First-principles data

| Compound | Space group | Functional | Remark | Result | measured |
|---|---|---|---|---|---|
| NiAl2GeO6(01-15) surface | R3, #146 | r2SCAN | may be polar | surface energy σ 1.9 J/m² | - |
| TiMn8Ir5 | Cmmm, #65 | r2SCAN | - | rigidity modulus 101 GPa; Young's modulus E 253 GPa | - |
| CoAl3O6 | R-3 | r2SCAN | - | average volume per atom 9 Å3/atom | - |
| AlSi3N5 | P21/m, #11 | r2SCAN | - | energy relative to competing phases 58 meV/atom | - |
| CaRuSb2Te6 | Pmc21, #26 | r²SCAN+rVV10 | - | formation energy -0.5 eV atom⁻¹ | - |
| Ge2N | P21/c, #14 | r2SCAN | - | calculated energy gap 0.9 eV | - |
| TiTa5Mn6C2 | I41md, #109 | r2SCAN | - | net magnetization 0.4 Bohr magnetons per atom | - |
| PtTe | P42/mmc, #131 | r2SCAN | - | formation energy -0.3 eV atom⁻¹ | - |
| MoCoPd3P5 | P21, #4 | r²SCAN+rVV10 | - | formation energy -0.5 eV atom⁻¹ | - |
| paramontroseite vanadium dioxide | - | r2SCAN | - | ρ 4.35 g/cc; energy relative to competing phases 68 meV/atom; cohesive energy 6.02 eV atom⁻¹; total DOS at the Fermi energy 0.41 per eV per atom | density 4 g/cm³ (paramontroseite, orthorhombic); VO2 (P21/c): cohesive energy 5.96 eV per atom (heats of formation) |
| MoMn2C(121) surface | Pnma, #62 | r2SCAN | - | surface energy σ 2.2 J/m² | - |
| MnGeTeO6 | P42nm | r²SCAN+U+rVV10 | - | ρ 6.04 g/cc; energy relative to competing phases 65 meV/atom; total DOS at the Fermi energy 0.09 per eV per atom | - |